We ran HSE06 on r²SCAN+rVV10 geometries on Sc in place of Ga paired with Sc in place of Ga at the 180° domain wall on (10-10) in wurtzite GaN (the zigzag inversion boundary IDB*, charge 0, defect at (0.333, 0.667, 0) and (-0.333, 0.333, -0.5) of the non-polar parent's cell, one defect per 99 Å² of wall, wall moving held flat) (remark: not checked against measurements) and found that its highest overall energy barrier for domain-wall motion past the defect in the easier direction is 3.644 eV, its overall energy barrier for the domain wall to pass the defect, harder direction is 3.670 eV and its pristine-wall migration barrier for the same area of wall is 3.425 eV.

We ran ωB97M-V//ωB97X-D3(BJ) on the gas-phase abstraction pathway from ZrCl4 + SiCl3 to ZrCl3 + SiCl4 (remark: this method missed its lab check on activation energies) and found that its enthalpy of the doublet transition state relative to the separated reactants at 298 K is 20.3 kJ mol⁻¹.

When YPb3 (space group #221) (r²SCAN geometry) is calculated with LAK, the ρλ at constant λ is 10.1 ×10⁻¹⁶ Ω m².

We ran DFT (r2SCAN) on a Ga atom (bonded to 4 O; 3.55 Å from the defect) at an O vacancy holding one H (charge +1; as H on metal; the missing O was bonded to 1 In and 2 Ga; nearest metals Zn at 2.0 Å, In at 2.3 Å, Ga at 2.7 Å, Ga at 3.1 Å and Ga at 3.4 Å) in amorphous In-Ga-Zn oxide (In:Ga:Zn = 1:4:1) (remark: not checked against measurements; a learned potential made the glass; includes a lasting rearrangement of the glass; without the cell's charged background, about 0.2 eV higher per unit of positive charge; with the core hole its sign may differ) and found that its Ga 1s XPS binding energy shift (initial-state approximation) referenced to the mean of all Ga sites in the defect-free film is -0.04 eV and its initial-state Ga 1s core-level binding energy shift relative to the same atom in the defect-free structure is -0.06 eV.

We ran optB88-vdW//rev-vdW-DF2 on the reaction 2 Ru(dmbd)(CO)3(g) + 3 SiH3CH3(g) → Ru2Si3(s) + 15/2 C2H2(g) + 6 CO(g) + 23/2 H2(g) (dmbd: 2,3-dimethylbutadiene) (remark: this method missed its lab check, putting depositions too far uphill) and found that its reaction energy without zero-point or thermal corrections is 23.44 eV, its ΔrG at 200 °C, pi = 1 bar for every gas is 8.03 eV, its ΔrG at 300 °C, pi = 1 bar for every gas is 5.34 eV and its ΔrG at 400 °C, pi = 1 bar for every gas is 2.63 eV.

We ran collision theory for hard spheres 5 Å across on the gas-phase insertion PtCl2(CO)2 + SiCl2 → Pt(SiCl3)Cl(CO)2 (remark: not checked against measurements; no saddle was found, and the real rate may be far lower; may be far slower at low pressure) and found that its log10 k∞ at 100 °C (upper limit, k∞ in cm³ molecule⁻¹ s⁻¹) is -9.6, its log10 k∞ at 200 °C (upper limit, k∞ in cm³ molecule⁻¹ s⁻¹) is -9.5, its log10 k∞ at 300 °C (upper limit, k∞ in cm³ molecule⁻¹ s⁻¹) is -9.5 and its log10 k∞ at 400 °C (upper limit, k∞ in cm³ molecule⁻¹ s⁻¹) is -9.5.

We ran ωB97M-V//ωB97X-D3(BJ) on gaseous i-C3F7OCH3 (name: heptafluoroisopropyl methyl ether) and found that its O-centred 2p character of the orbital holding the additional electron in the fragmented anion is 74 %, its C-centred 2p character of the orbital holding the additional electron in the fragmented anion is 9 %, its F-centred 2p character of the orbital holding the additional electron in the fragmented anion is 7 %, its C-centred 2s character of the orbital holding the additional electron in the fragmented anion is 6 % and its RMS radius of the excess-electron orbital in the fragmented anion is 1.4 Å.

We ran hybrid DFT (HSE06) on a N interstitial (N_i) in wurtzite aluminum nitride (charge 0, spin 1/2, about Cs symmetry, nucleus: N with 4 Al at 1.86 to 1.91 Å, 2.8 Å from the atom with the most spin, mean of 2 alike) and found that its ¹⁴N Fermi contact hyperfine constant is 2.92 MHz, its ¹⁴N dipolar HFCC A_dip (A∥ = A_iso + 2A_dip) is 0.95 MHz, its ¹⁴N NQCC is -0.51 MHz, its EFG asymmetry parameter η is 0.16, its net unpaired spin inside the atomic Voronoi polyhedron is 0.015 electrons and its s-projected spin magnetization within the atom's PAW sphere is 0.001 electrons.

When an O atom (neighbours Ga at 1.92 Å (which has 3 O), Zn at 2.09 Å (4 O), In at 2.22 Å (4 O), In at 2.25 Å (5 O); 2.49 Å from the defect) at an O vacancy holding one H (charge +1; as H on metal; the missing O was bonded to 2 In and 1 Ga; nearest metals Ga at 1.7 Å, In at 2.0 Å, In at 2.4 Å, Ga at 3.3 Å and Zn at 3.8 Å) in reduced-density amorphous InGaZnO4 (ρ = 4.75 g cm⁻³) is calculated with LAK ΔSCF on r²SCAN geometries (remark: not checked against measurements; a learned potential made the glass; without the cell's charged background, about 0.2 eV higher per unit of positive charge), the O 1s core-level shift (CLS) from the mean O binding energy in the pristine film is 0.58 eV.

We ran transition-state theory on r²SCAN+rVV10 (no better than guessing on published processes) on the initial uptake of trichloro(cyclopentadienyl)hafnium with no inhibitor on OH-terminated amorphous MoO3 (4.1 groups/nm², a model for natively oxidized Mo) relative to OH-terminated amorphous SiO2 (4.1 groups/nm²) (precursor pressure of 10 Pa) (remark: this method missed its lab check on sticking probabilities; first steps on ideal surfaces, not a film's selectivity; one patch of a glass that a learned potential made; the limits are for a further step that takes 1 s or no time; the slab has a lower form; this approach missed its lab check on selectivity; uptake on SiO2 may be too low) and found that its lower limit of log10 of the uptake rate on oxidized Mo over that on SiO2 at 150 °C is -1.2, its lower limit of log10 of the uptake rate on oxidized Mo over that on SiO2 at 250 °C is -0.3, its upper limit of log10 of the uptake rate on oxidised Mo over that on SiO2 at 150 °C is 0.9 and its upper limit of log10 of the uptake rate on oxidised Mo over that on SiO2 at 250 °C is 0.9.

We ran harmonic transition-state theory on optB88-vdW//rev-vdW-DF2 on the reaction CH3C(CH)CHC(CH2)CH3* → CH3C(C)CHC(CH2)CH3* + H* on Ru(0001) (remark: the same calculation in rev-vdW-DF2 missed its lab check on barriers) and found that its log10 of the rate constant of the forward reaction in s⁻¹ at 200 °C is 11.8, its log10 of the rate constant of the forward reaction in s⁻¹ at 300 °C is 12.1, its log10 of the rate constant of the forward reaction in s⁻¹ at 400 °C is 12.3 and its base-10 logarithm of the per-site reverse rate constant in s⁻¹ at 300 °C and unit coverages is 7.8.

When the gas-phase reaction HfCl(OiPr)3 → Hf(OiPr)3 + Cl is calculated with ωB97M(2)//PBE0-D3(BJ) (remark: not checked against measurements), the bond-breaking enthalpy at 298 K is 523.0 kJ mol⁻¹.

We ran r²SCAN+rVV10 on In(acac)3 adsorbed on hydroxylated wurtzite ZnO(0001), with 5.6 bridging OH per nm² (not dissociated, surface concentration 0.69E14 cm-2) (remark: partly dissociated, with a bond stretched by over 18%; the slab has an unscreened polarization field; a bond of the surface opens) and found that its deformation energy of the surface is 1.50 eV, its deformation energy of the adsorbate is 2.23 eV, its interaction energy of the deformed adsorbate and surface is -5.88 eV and its non-local dispersion part of the adsorption energy is -1.12 eV.

When an In atom (neighbours O at 2.11, 2.16, 2.16, 2.33 and 2.37 Å; H at 1.81 Å; nearest metal Zn at 3.00 Å; 1.81 Å from the defect) at interstitial H (charge -1; as H on metal; nearest metals In at 1.8 Å, In at 2.0 Å, In at 3.0 Å, Ga at 3.0 Å and Zn at 3.2 Å) in amorphous multicomponent oxide with In, Ga and Zn cations in a mole ratio of 2:1:2 is calculated with DFT (r2SCAN) (remark: not checked against measurements; a learned potential made the glass; usually not the lowest form at this charge; without the cell's charged background, about 0.2 eV higher per unit of positive charge; with the core hole its sign may differ), the In 1s XPS binding energy shift (initial-state approximation) referenced to the mean of all In sites in the defect-free film is -0.04 eV and the initial-state In 1s core-level binding energy shift relative to the same atom in the defect-free structure is -0.53 eV.

When the gas-phase ion-pair formation e⁻ + SiMe(vinyl) → SiMe⁺ + C2H3⁻ + e⁻ is calculated with r²SCAN-D4//ωB97X-D3(BJ) (remark: not checked against measurements), the thermodynamic threshold energy at 0 K is 10.10 eV.

We ran r²SCAN on r²SCAN+rVV10 geometries on the reaction Si-CH3 + H2O → Si-OH + CH4 of one molecule with one Si-CH3 bond in organosilicate glass (SiCOH) with one methyl group to each Si (modelled as Si22C22O33H66) (mean over 3 typical bonds) (remark: barely checked against measurements; the glass is a bond-switching model; probably about 0.2 eV too low, to judge by coupled cluster on molecules) and found that its ETS (vs. free gas + empty glass) is 1.96 eV and its energy barrier relative to the most stable pre-reaction complex at the bond is 2.12 eV.

We ran DFT (r2SCAN) on cadmium telluride (CdTe) (space group #216) (tensile loading in the [100] direction, uniaxial stress state) and found that its volume strain εV in tension at ε = 1% is 0.2 %, its volume strain εV in tension at ε = 2.5% is 0.5 %, its volume strain εV in tension at ε = 5% is 1.0 %, its volume strain εV in tension at ε = 7.5% is 1.5 %, its volume strain εV in tension at ε = 10% is 2.0 % and its volume strain εV in tension at ε = 12.5% is 2.6 %.

We ran transition-state theory on r²SCAN+rVV10 on the etch step *Ga + *OH + HF(g) + H2O(g) → *Ga-F + H2O(g) + H2O(g) (HF turning OH into H2O, with H2O as the proton's relay) on GaAs(110), with one OH on each top Ga and one H on each top As (1.35 nm² cell) (remark: not checked against measurements; the products lie above the transition state; the surface is metastable, as it has a lower form) and found that its log10(k/s⁻¹) from the adsorbed state at 25 °C is 10.2, its log10(k/s⁻¹) from the adsorbed state at 250 °C is 11.0 and its log10(k/s⁻¹) from the adsorbed state at 600 °C is 11.4.

We ran LDA on r²SCAN+rVV10 geometries on the 180° domain wall on (10-10) in wurtzite Al0.833Mg0.083Ti0.083N (the zigzag inversion boundary IDB*, one random arrangement of 216 sites) (remark: not checked against measurements; the path didn't fully converge) and found that its mean Eb for domain wall motion by one step, wall kept flat is 369 mJ/m².

When wurtzite AlN with Sc on 8.33% of the cation sites ((0001) film at -1% biaxial strain, one quasi-random Al44Sc4N48 cell) is calculated with DFT (LDA) (remark: not checked against measurements), the vL along c at constant D is 10.49 km s⁻¹.

When the reaction O-H* + HfCl4 → O-HfCl3* + HCl at a full inhibitor layer of bis(dimethylamino)dimethylsilane (bound by SiMe2(NMe2)2 + H* → SiC4H12N* + C2H7N; 2.3 per nm²) on hydroxylated m-ZrO2(-111) slab carrying 4.5 bridging OH per nm² (surface cell area 1.33 nm²) is calculated with r²SCAN+rVV10 (remark: not checked against measurements; other bonds change too; the reference layer relaxed to a lower form), the reaction energy from the separated reactants to the separated products is 1.95 eV.

When an extra Sn atom in amorphous Si3N4 (charge 0, mean over cells) is calculated with DD-PBE0 on r²SCAN geometries (remark: not checked against measurements; a learned potential made the glass; the guest binds to a flaw of the glass in some cells; may be too low, as a lower state was found; an electronic state is unsure; a lower path may be missing), the diffusion barrier for 10 Å of travel starting at the global-minimum site is 6.04 eV.

We ran ωB97X-D3(BJ) on gaseous Fe(CO)4⁻ (doublet, anion of: tetracarbonyliron) and found that its Hirshfeld charge of the iron atom is -0.16 e, its lowest CO ligand charge (Hirshfeld) is -0.22 e, its maximum Hirshfeld partial charge among the CO ligands is -0.18 e, its Hirshfeld atomic spin population of iron is 0.82, its lowest Hirshfeld spin population among the carbonyl ligands is -0.01 and its Hirshfeld spin pop. per CO ligand (max) is 0.06.

When wurtzite AlN with 33.3% Y on the cation sublattice (0 GPa, Al32Y16N48 quasirandom supercell, single configuration) is calculated with r²SCAN+rVV10, the vL along c at constant D is 8.03 km s⁻¹.

We ran r²SCAN+rVV10 on Pca2₁ ZrO2 with 3.12% Al on cation sites and 1.56% F on anion sites (no applied stress, one quasirandom Zr31AlO63F supercell, single-domain homogeneous reversal by way of the T phase (P4_2/nmc)) and found that its volume per cation at the transition state is 33.95 Å³ and its calculated band gap Eg (at the transition state) is 4.6 eV.

We ran binary-encounter-Bethe (BEB) theory on Hartree-Fock orbitals with an ωB97M-V threshold on gaseous ZrCl3(NEtMe) (name: trichloro(ethylmethylamido)zirconium) (remark: not checked against measurements; Hartree-Fock's electronic state may differ from DFT's) and found that its electron-impact TICS at 10 eV is 0.123 Å², its electron-impact TICS at 12 eV is 0.416 Å², its electron-impact TICS at 15 eV is 2.29 Å², its electron-impact TICS at 20 eV is 7.47 Å², its electron-impact TICS at 30 eV is 14.8 Å² and its electron-impact TICS at 50 eV is 20.9 Å².

When the reaction Si-CH3 + H2O → Si-OH + CH4 of one molecule with one Si-CH3 bond in organosilicate glass (SiCOH) with one methyl group to three Si (modelled as Si30C10O55H30) (at one 1.83 Å bond picked for a low transition state, with the attacked Si bonded to 3 O and 1 C, and the leaving C to 3 H and 1 Si at angles of 109°, 111° and 113° to the bond, with the molecule beside it, before it reacts) is calculated with r²SCAN+rVV10 (remark: the glass is a bond-switching model), the Bader charge on Si at the site of attack is 3.15 e, the Bader charge of the leaving carbon is -0.79 e, the QTAIM charge of the molecule's O atom is -1.25 e and the QTAIM charge of the transferred H atom is 0.61 e.

We ran rev-vdW-DF2 on CH adsorbed on Si/Ti-terminated Ti5Si3(0001) (remark: the program warned about an electronic state) and found that its total net Bader charge summed over the adsorbate atoms is -1.40 e, its ΔΦ (after minus before adsorption) at one adsorbate per 1.44 nm² is -0.07 eV and its upper end of the adsorbate's harmonic vibrational spectrum is 2904 cm^-1.

We ran r²SCAN+rVV10 on wurtzite AlN with 8.33% In on the cation sublattice ((0001) film, εxx = εyy = -1%, single SQS cell (Al44In4N48)) (remark: the same calculation in HSE06 missed its lab check) and found that its calculated band gap Eg (counting any defect levels) is 4.2 eV.

When the gas-phase electron-impact dissociative ionization e + IrH2Cl2 → IrH2Cl⁺ + Cl + 2e is calculated with ωB97M-V//ωB97X-D3(BJ) (remark: not checked against measurements), the thermodynamic threshold energy at 0 K is 12.49 eV.

We ran r²SCAN+rVV10 on single Mo atom on suspended pristine single-layer h-BN, 6% biaxial tension applied (in its adsorbed configuration) and found that its Bader effective charge of Mo, positive for electron loss is 0.11 e, its Hirshfeld-partitioned spin magnetization on Mo is 5.59 Bohr magnetons, its net spin magnetization is 6 Bohr magnetons and its nearest-neighbour Mo–B distance is 2.75 Å.

When acetic acid adsorbed on bare TiN(111), ending in Ti (not dissociated, surface concentration 1.08E14 cm-2) is calculated with r²SCAN+rVV10 in VASP (remark: this method missed its lab check; the slab's magnetism is unchecked; the slab's magnetism is probably much exaggerated; at best metastable, as a reacted form is lower in r2SCAN+rVV10), the binding energy to the surface (negative if bound) is -3.18 eV.